DFT results

Compound, Symmetry, System, Functional, Remark, Result
Ca7SnNb8F48, Cm, -, r²SCAN, the magnetic order is undecided, maximum local magnetic moment 0.52 Bohr magnetons; volume magnetization μ0M 0.08 T; energy of the lowest non-ferromagnetic order relative to the ferromagnetic state 0.0 meV per magnetic atom
Zr3Pt, P4_2/nbc, no spin, r²SCAN, -, ΔEf -0.63 eV per atom
CoRu, Pmma, -, RPBE, on (100), electrochemical double layer capacitance per unit area at the RPBE level 17.4 μF/cm²; DFT-RPBE potential of zero charge (pzc) 0.05 V
SnTaO4, C2/c, (100) surface plane, r²SCAN, -, valence band maximum below the vacuum level 6.39 eV